{"formula": "HgCu2SiSe2S2", "sg": "C2, #5", "xc": "r2SCAN meta-GGA", "rms displacement at 298 K (S, a) [Å]": 0.093, "rms displacement at 298 K (S, b) [Å]": 0.099, "rms displacement at 298 K (S, c) [Å]": 0.100}
{"formula": "HfAgCsTe3", "sg": "P2_1/m, #11", "case": "Hf-on-Ag antisite defect", "xc": "HSE06 hybrid DFT", "transition level above valence band (+2/+1) [eV]": 0.20, "transition level below conduction band (+2/+1) [eV]": 0.57, "transition level above valence band (+1/0) [eV]": 0.72, "transition level below conduction band (+1/0) [eV]": 0.06}
{"formula": "AlYBa2S5", "sg": "Cmc2_1, #36", "xc": "r²SCAN+rVV10 and r²SCAN", "hole polaron mass [m_e]": 2.5}
{"formula": "Ga4Mg4La5", "sg": "I4/m, #87", "xc": "r2SCAN meta-GGA", "quadrupole coupling size (Ga) [MHz]": 16.5, "highest NQR line (Ga) [MHz]": 8.70}
{"formula": "amorphous Ni71Nb29", "xc": "r2SCAN meta-GGA", "remark": "a learned potential made the glass; the density missed its lab check", "mean coordination by solid-angle shells": 12.193, "mean bond length by solid-angle shells [Å]": 2.614}
{"formula": "Co6Fe", "sg": "I4/mmm, #139", "xc": "r²SCAN+SOC", "magnetic anisotropy constant [MJ/m³]": -0.21, "magnetic anisotropy energy [meV per magnetic atom]": -0.014}
{"formula": "CdAl4As4Se", "sg": "R3m", "xc": "r2SCAN meta-GGA", "rms displacement along one axis at 298 K (Cd) [Å]": 0.131, "rms displacement along one axis at 298 K (Al) [Å]": 0.095, "rms displacement along one axis at 298 K (As) [Å]": 0.090, "rms displacement along one axis at 298 K (Se) [Å]": 0.111}
{"formula": "Cs2LiNbS4", "sg": "P-1", "xc": "r²SCAN+rVV10 and r²SCAN", "electron polaron mass [m_e]": 8.0}